a-InGaZnO4 (cooling rate 270 K/ps), O atom (bonded to 2 In and 1 Ga; 3.71 Å from the defect) at an O vacancy (charge +2; the missing O was bonded to 2 In and 1 Ga; nearest metals In at 2.6 Å, In at 2.6 Å, Zn at 2.8 Å, In at 2.9 Å and Ga at 3.1 Å) | LAK on r2SCAN geometries (remark: such values missed their lab check; a learned potential made the glass) | electric quadrupole coupling constant C_Q of the O-17 nucleus: 3.98 MHz